Computed values

Hf interstitial near the m-HfO2(001)/a-SiO2 interface, 1.1 Å from interface 2 in a-SiO2, bonded to 5 O for q = +4 and to 6 O for q = -2
functional: r²SCAN
remark: one site in one model; shallow levels aren't counted; includes a wider rearrangement of the stack; the defect moves or rebonds away from this site
lowest-energy charge state with the Fermi level at the valence-band maximum of monoclinic HfO2: 4 e
stable charge state at EF = E_CBM of monoclinic HfO2: 0.00 e